Computed values

- calcium molybdenum oxide Ca2MoO5 [C2, #5], under 6 GPa pressure: r2SCAN volume per atom 14.0 Å³/atom